Computed values

In-Ga-Zn oxide (amorphous, 10:1:1 metal atomic ratio), O atom (bonded to 3 In and 1 Zn; 3.55 Å from the defect) at an O vacancy holding two H (charge +2; as one H on metal and a hydroxyl; the missing O was bonded to 2 In, 1 Ga and 1 Zn; nearest metals In at 2.1 Å, Zn at 2.2 Å, In at 2.2 Å, Ga at 2.4 Å and Ga at 3.7 Å)
functional: r²SCAN
remark: not checked against measurements; a learned potential made the glass; without the cell's charged background, about 0.2 eV higher per unit of positive charge; with the core hole its sign may differ
initial-state O 1s binding-energy shift (relative to its element's mean in the defect-free film): 0.35 eV
initial-state O 1s binding-energy shift (relative to the same atom without the defect): 0.12 eV

2H-tungsten diselenide (P6₃/mmc), Bi_Se defect
functional: DD-RSH-CAM
remark: this method missed its lab check on levels
emission width at 300 K (electron capture at charge 0): 0.17 eV

the Hf adatom on Hf/Si-terminated C49 HfSi2(001), ideal cut
functional: r²SCAN
remark: this method missed its lab check on pure metals' adatoms; its lowest form is Hf on Si's site plus Si adatom; a lower path may exist; uses lower magnetic states in which it wasn't relaxed; this ideal face wouldn't be stable in equilibrium
migration barrier counted from the lowest metastable state on its path (across [100]): 3.07 eV
saddle-point energy relative to the unreconstructed defect (across [100]): 3.22 eV

InGaZnO₄ (amorphous, quench rate = 3 K/ps), In atom (with a share of the trapped electrons; neighbours O at 2.05, 2.20 and 2.29 Å; H at 1.79 Å; nearest metal In at 2.85 Å; 1.79 Å from the defect) at an O vacancy holding one H (charge -1; as H on metal; the missing O was bonded to 3 In; nearest metals In at 1.9 Å, In at 1.9 Å, In at 2.0 Å, Zn at 2.9 Å and Ga at 3.5 Å)
functional: HSE06 on r²SCAN geometries
remark: such values missed their lab check, which had only other elements; a learned potential made the glass; metals trap two of the electrons, and in HSE06 such forms are almost never as stable as charge +1; includes a lasting rearrangement of the glass
quadrupole coupling C_Q of ¹¹⁵In: 220 MHz
field-gradient asymmetry η: 0.68

wurtzite GaN (P63mc), Re on Ga's site, net spin 0 μB at charge +4 and 1 μB at charge +3
functional: HSE
remark: an unsure charge correction
mass-weighted displacement ΔQ between the charge states (+4/+3): 1.42 amu^½ Å
largest displacement of an atom between the charge states (+4/+3): 0.07 Å

adsorbate-free monoclinic HfO₂(1̄11) surface, ordered monolayer of the carboxylic acid C12H24O2 (R-COOH → RCOO* + H*, R = undecyl, H* on a surface anion)
functional: r²SCAN+rVV10 on rev-vdW-DF2 geometries
remark: this kind of calculation missed its lab check
packing density with the lowest energy per molecule (out of 2.29 and 4.58): 2.29 molecules/nm²

amorphous SiO₂ with 4.1 OH/nm², reaction O-[C4H12NSi]* + CoCp2 → O-Co(C5H5)* + [C4H12NSi]C5H5 (CoCp2 = bis(cyclopentadienyl)cobalt) at a full inhibitor layer of bis(dimethylamino)dimethylsilane (bound by SiMe2(NMe2)2 + H* → SiC4H12N* + C2H7N; 2.1 per nm²), less one molecule per cell,, 1.45 nm² cell, gas at 10 Pa
functional: transition-state theory on r²SCAN+rVV10
remark: not checked against measurements; from a constrained structure, not a true saddle; one patch of a glass that a learned potential made; the final products' energy is unknown; the reference layer relaxed to a lower form; the slab has a lower form; with estimated vibrations
log10 of the net rate per site in s⁻¹, ignoring competing reactions (150 °C): -33.3
log10 of the net rate per site in s⁻¹, ignoring competing reactions (250 °C): -27.1
log10 of the net rate per site in s⁻¹, ignoring competing reactions (350 °C): -22.9

wurtzite Al0.75Sc0.25N with Zr on 6.25% of the cation sites and compensating vacancies on 2.08% of the cation sites, (0001) film at -1% biaxial strain, one quasi-random Al32Sc12Zr3N48 cell, single domain
functional: r²SCAN+rVV10
remark: not checked against measurements
piezoelectric constant e33: 2.51 C/m²
piezoelectric constant e31: -0.70 C/m²
piezoelectric constant e15: -0.29 C/m²
piezoelectric constant e31,f of a clamped film: -2.09 C/m²

acetic acid adsorbed on hydroxylated wurtzite ZnO(10-10), with 3.0 terminal OH, 3.0 bridging OH and 3.0 H2O per nm², coverage 0.75 per nm², intact
functional: ωB97M-V//r²SCAN+rVV10
remark: not checked against measurements; at best metastable, as a reacted form is lower in r2SCAN+rVV10
adsorption energy (negative if bound): -0.80 eV

amorphous hydrogenated carbon (a-C:H) containing 36 at.% hydrogen (C₉₆H₅₄ model), one CO molecule, at one cell's lowest site, centred 2.64 Å from the nearest atom of the undisturbed glass, closest contact O to H 2.67 Å, at rest
functional: r²SCAN+rVV10
remark: the glass is a bond-switching model; for the intact gas, which may also react with the glass
harmonic wavenumber of the guest with the glass held still (highest mode): 2170 cm-1
harmonic wavenumber of the guest with the glass held still (2nd highest mode): 110 cm-1
harmonic wavenumber of the guest with the glass held still (3rd highest mode): 90 cm-1
harmonic wavenumber of the guest with the glass held still (4th highest mode): 80 cm-1
harmonic wavenumber of the guest with the glass held still (5th highest mode): 50 cm-1
harmonic wavenumber of the guest with the glass held still (6th highest mode): 40 cm-1

gaseous CF3CH2CF3, name: 1,1,1,3,3,3-hexafluoropropane
functional: PBE0-D3(BJ)//ωB97X-D3(BJ)
remark: not checked against measurements; the ion is at best metastable
adiabatic electron affinity (the anion is rearranged): -0.40 eV
anion vertical detachment energy (the anion is rearranged): 3.38 eV

bare W(110), surface W atom (bonded to 10 W, and to 2 O of the adsorbate; 0.1 Å above the adsorbate-free surface's top heavy atom; one of 2 alike) beside reacted O3 (split into 3 × O (on W)), coverage 0.88 per nm²
functional: PBEsol ΔSCF on r²SCAN+rVV10 geometries
remark: its lab check passed, but had no case like this; other products may be lower
core-level W 4f7/2 binding energy (from the Fermi level, calibrated to one measured line): 31.62 eV
core-level W 4f7/2 binding-energy shift (relative to the substrate's own line): 0.22 eV